Computed values

TiZrGe (space group Cmcm) by GGA-PBEsol -> bulk modulus 132 GPa
CrMnB8 (space group C2/m) by MACE-MPA-0 (machine-learned potential) -> bulk modulus 300 GPa
YScGe (space group I4/mmm) by GGA-PBE -> bulk modulus 72 GPa
wurtzite GaAs (space group P63mc) by optB88-vdW -> bulk modulus 57 GPa; vs experimental value: GaAs (F-43m): bulk modulus = 75.4 GPa (298 K, adiabatic)
PtPd4NiSi3 (space group Pm) by SevenNet-0 (machine-learned potential) (remark: doubtful: it relaxed to a cell whose proportions differ from the given one's by over 8%) -> bulk modulus 169 GPa
Cu by r²SCAN -> bulk modulus 163 GPa; vs experimental value: bulk modulus = 138 GPa (293 K)
Li4Rh2ZnPb (space group R3m) by MACE-MPA-0 (machine-learned potential) -> bulk modulus 66 GPa
Hf2ZrBC2 (space group P3m1) by PET-OMAD-S (machine-learned potential) -> bulk modulus 202 GPa
moissanite-6H (SiC), relaxed from P63mc by non-SCC DFTB (tight binding) -> bulk modulus 197 GPa; vs experimental value: bulk modulus = 215 GPa (6H, single crystal)
ScAlO3 (space group R3c) by MACE-MPA-0+D3(BJ) (machine-learned potential) -> bulk modulus 183 GPa; vs experimental value: ScAlO3 (GdFeO3-type perovskite, Pnma): bulk modulus = 218 GPa (isothermal, from high-pressure compression)
NaFeS2O8 (space group C2/m) by PET-OMat-S (machine-learned potential) -> bulk modulus 38 GPa
MgZnO2 (space group P3m1) by SevenNet-l3i5 (machine-learned potential) -> bulk modulus 120 GPa
VNi4Si10 (space group R-3m) by SevenNet-0 (machine-learned potential) -> bulk modulus 140 GPa
RuCu (space group Pm-3m) by PET-OMat-S (machine-learned potential) -> bulk modulus 210 GPa
SiSn (space group Imm2) by r²SCAN -> bulk modulus 63 GPa
CsCl-type LiHg (space group Pm-3m) by PBE+D3(BJ) -> bulk modulus 43 GPa
Sn2TiZrO6 (space group P4/mmm) by SevenNet-l3i5 (machine-learned potential) -> bulk modulus 162 GPa
CdZnSe2 (space group I-42d) by GGA-PBE -> bulk modulus 51 GPa
Si (space group Ia-3) by GGA-PBE -> bulk modulus 84 GPa; vs experimental value: bulk modulus = 117 GPa (Si-III (bc8), pressure derivative fixed at 5, compression)
Ti2CuAl (space group Pmmm) by EAM (force field) (remark: doubtful: it relaxed to a cell whose proportions differ from the given one's by over 8%) -> bulk modulus 102 GPa
Zn3SeTe2 (space group Imm2) by GGA-PBEsol -> bulk modulus 55 GPa
LuCo3Ag2 (space group P6/mmm) by PET-OMat-S (machine-learned potential) -> bulk modulus 121 GPa
Cs2S (space group P6_3/mmc) by PBE+D3 -> bulk modulus 17 GPa; vs experimental value: Cs2S (Pnma): bulk modulus = 6.7 GPa
Sn4Ge7Si (space group P3m1) by PET-OMAD-S (machine-learned potential) -> bulk modulus 54 GPa
BaSc2TiO6 (space group Imm2) by rigid-ion Morse (force field) -> bulk modulus 137 GPa
MoSiC2 (space group R3m) by PET-OMat-S (machine-learned potential) -> bulk modulus 202 GPa
HfC (space group P63/mmc), started as wurtzite by GGA-PBEsol -> bulk modulus 199 GPa; vs experimental value: HfC (Fm-3m): bulk modulus = 241 GPa (298 K)
RuCoPdSi6 (space group Imm2) by PET-OMat-S (machine-learned potential) -> bulk modulus 144 GPa
WTiO4 (space group Cmmm) by PET-MAD-S 1.6 (machine-learned potential) -> bulk modulus 241 GPa
InAs by r²SCAN -> bulk modulus 57 GPa; vs experimental value: bulk modulus = 57.9 GPa (zincblende)
body-centered tetragonal In by MACE-MPA-0 (machine-learned potential) (remark: doubtful) -> bulk modulus 29 GPa; vs experimental value: bulk modulus = 41.1 GPa (fct)
Al5In3P2Bi2Sb4 (space group Cm) by PET-OMat-S (machine-learned potential) -> bulk modulus 45 GPa